## ZnSe (space group F-43m) doped with 3.4×10²⁰ cm⁻³ Al occupying 1.56% of the Zn sublattice, neutral dopants on a regular lattice, r2SCAN cell of the dopant-free crystal, SOC off
LAK on r2SCAN geometries results
remark: not checked against measurements
height of the Fermi level above the conduction band bottom: 0.795 eV

## BAs (space group F-43m) doped with 5.7×10²⁰ cm⁻³ S occupying 1.56% of the As sublattice, neutral dopants on a regular lattice, r2SCAN cell of the dopant-free crystal, SOC off
HSE06 on r2SCAN geometries results
remark: not checked against measurements
height of the Fermi level above the conduction band bottom: 0.189 eV

## cubic ZnS (F-43m) with a 3.12% Br fraction on the S sublattice (8.0×10²⁰ cm⁻³), neutral dopants on a regular lattice, r2SCAN cell of the dopant-free crystal, SOC off
LAK on r2SCAN geometries results
remark: not checked against measurements; the Fermi level is uncertain; the sampled k-points may miss some valleys
height of the Fermi level above the conduction band bottom: 0.910 eV

## GaSb (space group F-43m) doped with 5.5×10²⁰ cm⁻³ S occupying 3.12% of the Sb sublattice, periodic dopant array, charge state q = 0, cell fixed to the undoped r2SCAN+rVV10 lattice, no SOC
TASK on r2SCAN geometries results
remark: not checked against measurements
Fermi energy measured from the bottom of the conduction band for rigid filling of the undoped host bands with as many electrons: 0.546 eV
N(E_F) of the undoped host with rigid bands filled to the same electron concentration: 2.8e+21 per eV per cm³

## 3C polytype of SiC (F-43m) with selenium substituting for 3.12% of the silicon at a dopant density of 1.5×10²¹ cm⁻³, ordered neutral dopants, r2SCAN lattice parameters of the pristine host, site symmetry -43m, spin-orbit coupling neglected
TASK on r2SCAN geometries results
remark: not checked against measurements; another form is close in energy, and other methods may prefer it
electron Fermi energy (E_F − E_c) with the donors replaced by host atoms and their electrons compensated by jellium: 1.041 eV

## MgZnO2 (Pmc21) with 6.25% of the Mg sites occupied by Hf (1.3×10²¹ cm⁻³), ordered alloy, periodically repeated neutral dopants, lattice constants fixed at the undoped r2SCAN values, no SOC
TASK on r2SCAN geometries results
remark: not checked against measurements
Fermi energy measured from the bottom of the conduction band for rigid filling of the undoped host bands with as many electrons: 1.484 eV
N(E_F) of the undoped host with rigid bands filled to the same electron concentration: 3.4e+21 per eV per cm³

## ZnTe (space group F-43m) doped with 2.8×10²⁰ cm⁻³ Br occupying 1.56% of the Te sublattice, periodic dopant array, charge state q = 0, cell fixed to the undoped r2SCAN+rVV10 lattice, no SOC
LAK on r2SCAN geometries results
remark: not checked against measurements
Fermi energy measured from the bottom of the conduction band for rigid filling of the undoped host bands with as many electrons: 0.395 eV
N(E_F) of the undoped host with rigid bands filled to the same electron concentration: 2.6e+21 per eV per cm³

## InSb (space group F-43m) doped with 4.5×10²⁰ cm⁻³ S occupying 3.12% of the Sb sublattice, periodic dopant array, charge state q = 0, cell fixed to the undoped r2SCAN+rVV10 lattice, no SOC
DFT-r2SCAN results
remark: not checked against measurements; the Fermi level is uncertain; the doped cell's gap is inverted; the sampled k-points may miss some valleys
height of the Fermi level above the conduction band bottom: 1.069 eV

## silicon-doped GaAlAs2 (P-4m2) containing 6.8×10²⁰ cm⁻³ of substitutional Si_Al (6.25% of that sublattice), ordered alloy, periodically repeated neutral dopants, lattice constants fixed at the undoped r2SCAN values, no SOC
HSE06 on r2SCAN geometries results
remark: not checked against measurements
Fermi energy measured from the bottom of the conduction band for rigid filling of the undoped host bands with as many electrons: 0.400 eV
N(E_F) of the undoped host with rigid bands filled to the same electron concentration: 4.9e+21 per eV per cm³

## cubic ZnS (F-43m) with a 3.12% Al fraction on the Zn sublattice (8.0×10²⁰ cm⁻³), neutral dopants on a regular lattice, r2SCAN cell of the dopant-free crystal, SOC off
HSE06 on r2SCAN geometries results
remark: not checked against measurements; the sampled k-points may miss some valleys
electron Fermi energy (E_F − E_c) with the donors replaced by host atoms and their electrons compensated by jellium: 1.058 eV

## MgZnO2 (Pmc2₁) with Si replacing 3.12% of the Mg atoms, a dopant density of 6.6×10²⁰ cm⁻³, ordered alloy, periodically repeated neutral dopants, lattice constants fixed at the undoped r2SCAN values, no SOC
LAK on r2SCAN geometries results
remark: not checked against measurements; the Fermi level is uncertain
height of the Fermi level above the conduction band bottom: 1.086 eV

## InAlP2 (P-4m2) with 1.56% of the P sites occupied by Te (3.4×10²⁰ cm⁻³), ordered alloy, periodically repeated neutral dopants, lattice constants fixed at the undoped r2SCAN values, no SOC
LAK on r2SCAN geometries results
remark: not checked against measurements; the sampled k-points may miss some valleys
height of the Fermi level above the conduction band bottom: 0.165 eV

## InGaZnO4 (R3m) with Ge on 4% of the Zn sites (4.9×10²⁰ cm⁻³), crystal with Ga and Zn in separate layers, periodic array of neutral dopants, at the undoped r2SCAN lattice, no spin-orbit coupling
DFT-r2SCAN results
remark: not checked against measurements
Fermi energy measured from the bottom of the conduction band for rigid filling of the undoped host bands with as many electrons: 1.135 eV
N(E_F) of the undoped host with rigid bands filled to the same electron concentration: 1.7e+21 per eV per cm³

## Zn2SnO4 (P4122) with Hf replacing 6.25% of the Zn atoms, i.e. 1.5×10²¹ Hf atoms per cm³, ordered neutral dopants, site CN = 6 (O neighbors), undoped-host lattice (r2SCAN), site sym. 2, w/o SOC
DFT-r2SCAN results
remark: not checked against measurements; another form is close in energy, and other methods may prefer it
height of the Fermi level above the conduction band bottom: 1.838 eV

## Te-doped BAs (F-43m, 6.25% of As sites substituted, 2.3×10²¹ cm⁻³), neutral dopants on a regular lattice, r2SCAN cell of the dopant-free crystal, SOC off
HSE06 on r2SCAN geometries results
remark: not checked against measurements
Fermi energy measured from the bottom of the conduction band for rigid filling of the undoped host bands with as many electrons: 0.450 eV
N(E_F) of the undoped host with rigid bands filled to the same electron concentration: 9.2e+21 per eV per cm³

## GaP (F-43m) with Te on 6.25% of the P sites (1.5×10²¹ cm⁻³), periodic array of neutral dopants, at the undoped r2SCAN lattice, no spin-orbit coupling
LAK on r2SCAN geometries results
remark: not checked against measurements
Fermi energy measured from the bottom of the conduction band for rigid filling of the undoped host bands with as many electrons: 0.308 eV
N(E_F) of the undoped host with rigid bands filled to the same electron concentration: 9.9e+21 per eV per cm³